DFT results

Within rev-vdW-DF2, the reaction H2* → 2 H* on Al/Ir-terminated IrAl(110) (remark: it probably has a faster way to split; the saddle is mainly another motion than the bond's breaking) is found to have a d_TS(H–H) of the breaking bond of 0.77 Å, a modulus of the imaginary harmonic frequency of the transition structure on a rigid slab of 368 cm^-1, a q_ads(TS), net Bader charge of 0.00 e and a ZPE correction to the forward barrier of 0.00 eV.
the formation of 2 H* from surface-bound H2 on the (0001) facet of Ru with 2.5 Cp rings per nm² already adsorbed (supercell area of 1.59 nm²) was studied in rev-vdW-DF2, where its d_TS(H–H) of the breaking bond equals 1.03 Å, its modulus of the imaginary harmonic frequency of the transition structure on a rigid slab equals 171 cm^-1 and its q_ads(TS), net Bader charge equals -0.14 e.
the reaction H2* → 2 H* on Si-terminated IrSi(011) (axes b < a < c) was studied in rev-vdW-DF2 (remark: the saddle is mainly another motion than the bond's breaking), where its d_TS(H–H) of the breaking bond equals 0.79 Å, its modulus of the imaginary harmonic frequency of the transition structure on a rigid slab equals 466 cm^-1, its q_ads(TS), net Bader charge equals 0.01 e and its ZPE correction to the forward barrier equals 0.01 eV.
Within rev-vdW-DF2, H2(ads) + F(ads) → HF(ads) + H(ads) on Al-terminated RuAl(100) is found to have a d_TS(H–H) of the breaking bond of 1.26 Å, a transition-state H–F distance for the bond being formed of 1.06 Å, a modulus of the imaginary harmonic frequency of the transition structure on a rigid slab of 102 cm^-1, a q_ads(TS), net Bader charge of -0.92 e and a ZPE correction to the forward barrier of 0.06 eV.
the reaction H2* + Cl* → HCl* + H* on Si-terminated MnP-type RhSi(011) (axes b < a < c) was studied in rev-vdW-DF2, where its d_TS(H–H) of the breaking bond equals 1.14 Å, its transition-state H–Cl distance for the bond being formed equals 1.49 Å, its modulus of the imaginary harmonic frequency of the transition structure on a rigid slab equals 569 cm^-1, its q_ads(TS), net Bader charge equals -0.65 e and its ZPE correction to the forward barrier equals 0.00 eV.
the reaction H2* + F* → HF* + H* on Si-terminated C54-TiSi2(111) was studied in rev-vdW-DF2 (remark: DFT didn't follow the whole path), where its d_TS(H–H) of the breaking bond equals 1.12 Å, its transition-state H–F distance for the bond being formed equals 1.10 Å, its modulus of the imaginary harmonic frequency of the transition structure on a rigid slab equals 490 cm^-1, its q_ads(TS), net Bader charge equals -0.65 e and its ZPE correction to the forward barrier equals 0.02 eV.
H2* dissociation to 2 H* on Mo(110) pre-covered with 10.7 O atoms/nm² (supercell area of 1.12 nm²) was studied in rev-vdW-DF2 (remark: the layer has a lower arrangement that the search missed), where its d_TS(H–H) of the breaking bond equals 1.12 Å, its modulus of the imaginary harmonic frequency of the transition structure on a rigid slab equals 803 cm^-1, its q_ads(TS), net Bader charge equals -0.29 e and its ZPE correction to the forward barrier equals -0.08 eV.
Within rev-vdW-DF2, the reaction H2* → 2 H* on Si-terminated TiSi(210) (axes b < c < a) is found to have a d_TS(H–H) of the breaking bond of 1.36 Å, a modulus of the imaginary harmonic frequency of the transition structure on a rigid slab of 867 cm^-1, a q_ads(TS), net Bader charge of -0.64 e and a ZPE correction to the forward barrier of -0.14 eV.